First-principles data

monoclinic HfO2 (space group P21/c), phosphorus-on-oxygen substitution, charge -1, at a 3-fold site of O, C1 symmetry, atom: the defect's P, with 4 Hf and 7 O as neighbours by HSE06 at r2SCAN's lattice => ωE (stiffest axis, all other atoms clamped) 525 cm^-1
diamond cubic Si, boron-gallium pair (B_{Si}–Ga_{Si}), charge 0, C3v symmetry, atom: the defect's B, with 3 Si and 1 Ga as neighbours by DFT (r2SCAN) (remark: the structure may be metastable in r2SCAN; the ground state's spin is unsure; the structure changed as it relaxed; a nearby empty level may soften the modes too much) => ωE (stiffest axis, all other atoms clamped) 601 cm^-1, Einstein-oscillator wavenumber ν̃_E for one atom vibrating along its second-stiffest axis in an otherwise rigid lattice 574 cm^-1, Einstein-oscillator wavenumber ν̃_E for one atom vibrating along its axis of smallest force constant in an otherwise rigid lattice 373 cm^-1